## Ag3In in Cmmm
LAK results
remark: doubtful: it includes the strain energy of another functional's geometry
ΔHf: 0.2 eV per atom

## NbCr2Ru3B3 in Pmma
DFT (PBE) results
ΔHf: -0.3 eV per atom

## BiSbSeTe2 in R3m
MACE-MPA-0+D3(BJ) (machine-learned potential) results
ΔHf: -0.3 eV per atom

## ordered PbS0.375Se0.625 in Pmmm
DFT-LDA results
remark: doubtful: it includes the strain energy of another functional's geometry
ΔHf: -0.5 eV per atom

## V2Si in P63/mmc
DFT (PBEsol) results
ΔHf: -0.4 eV per atom

## Nb2WCN2 in P3m1
RPBE results
remark: doubtful: it includes the strain energy of another functional's geometry
ΔHf: -0.6 eV per atom

## ordered Ta0.75Nb0.25C in P2/c
DFT (PBEsol) results
ΔHf: -0.7 eV per atom

## triiron tetraselenide in C2/m
DFT (PBEsol) results
ΔHf: -0.3 eV per atom
experiment: formation enthalpy = -50.7 kcal/mol (298 K)